Calculated properties

When LiLa2TaO6 (P21/c) (at 3 GPa) is calculated with r2SCAN+D3(BJ)-ATM, the electron effective mass is 2.02 mₑ.
When β-YPS (at 3 GPa) is calculated with r2SCAN0, the calculated smallest direct gap is 7.730 eV.
We ran DFT (PBEsol) on ordered Sc2Ta0.5Nb0.5Co3 (I4/mmm) and found that its density of states within about 0.4 eV of the Fermi energy is 0.848 states/eV per atom, its degree of spin polarisation around E_F is 7.31 %, its Voigt–Reuss–Hill shear modulus is 57.38 GPa, its aggregate Young's modulus Y (VRH) is 151.5 GPa, its C11 is 223.7 GPa and its C12 is 104.2 GPa.
When PdNi2Zn (P4/mmm) is calculated with PET-OMat-S (machine-learned potential), the formation energy is -0.2 eV atom⁻¹.
When Ca3Al2In4 (C2/m) is calculated with DFT (PBEsol), the D_calc is 4.768 g cm⁻³, the average nearest-neighbour interatomic distance is 2.898 angstrom, the cell parameter a is 11.15 angstrom, the unit cell dimension b is 4.805 angstrom, the lattice parameter c is 9.111 angstrom and the β (conventional cell) is 115.3 deg.
We ran TASK on GaAlS3 (Cmc21) (-2.25% biaxial strain in the (010) plane) and found that its calculated band gap E_g is 4.0 eV.
When MnCu4Al5 (P4/mmm) (-0.75% biaxial strain in the (100) plane) is calculated with DFT (PBEsol) (remark: doubtful), the density of states within about 0.2 eV of the Fermi energy is 0.349 states/eV per atom and the strain energy per atom is 0.741 meV atom⁻¹.
We ran HSE06 hybrid DFT on In2Sn2O5 (P-3m1) and found that its calculated band gap E_g is 0.6 eV.
When Zr2MoGe2 (P4/mbm) (+1% biaxial strain in the (100) plane) is calculated with DFT (PBEsol), the V/N is 18 Å^3/atom.
We ran optB88-vdW on carbon diselenide (CSe2) (P42/mnm) (at 4 GPa) and found that its C11 is 28.99 GPa, its C12 is 30.48 GPa, its C13 is 22.24 GPa, its C33 is 37.50 GPa and its C44 is 10.19 GPa.
When Mg6S2Se3Te (Pm) is calculated with r2SCAN meta-GGA, the V/N is 26 Å^3/atom.
When Pb3SnS2Se2 (Pmm2) (+0.5% uniaxial strain along [100]) is calculated with mBJ, the calculated smallest direct gap is 0.573 eV.
When SnPbCd2Br4I4 (P-1) is calculated with r2SCAN+rVV10, the cell parameter a is 7.858 angstrom, the unit cell dimension b is 7.974 angstrom, the lattice parameter c is 8.534 angstrom, the D_calc is 5.386 g cm⁻³, the average nearest-neighbour interatomic distance is 2.915 angstrom and the d_min(Sn–first shell) is 2.991 angstrom.
When cesium hexaiodozirconate (Cs2ZrI6) (Fm-3m) is calculated with PET-OMat-S (machine-learned potential), the V/N is 48 Å^3/atom.
We ran vdW-DF3-opt1 on Zr2Au4Cd3 (C2/m) (remark: doubtful: it includes the strain energy of another functional's geometry) and found that its formation energy is -0.4 eV atom⁻¹.
We ran r2SCAN meta-GGA on HfCo2Ga (P42/mmc) (remark: doubtful: it includes the strain energy of another functional's geometry) and found that its formation energy is -0.3 eV atom⁻¹.